We ran PBE+D3(BJ) on a 2D form of BP (boron monophosphide) and found that its ionization potential is 5.11 eV.
We ran GGA-PBEsol on SiO2 (silicon(IV) oxide) (space group P2_13) and found that its unit-cell edge length a is 7.156 Å, its density is 2.179 g/cm³ and its mean nearest-neighbour distance is 1.624 Å. In experiments on it, a = 7.12 Å (high-cristobalite, high-temperature form). In experiments on SiO2 (phase not stated), the density is 2.65 g/cm³ (crystalline).
We ran PET-OMAD-S (machine-learned potential) on WSe3 (tungsten triselenide) (space group P6/mmm) (remark: doubtful: it includes the strain energy of another functional's geometry) and found that its total energy with respect to the P-421m structure is 59.99 meV per atom.
We ran GGA-PBEsol on ordered Tl3Si0.5Ge0.5F7 (space group Cmmm) (+1.2% (100) biaxial strain) and found that its V/N is 16.9 Å³/atom.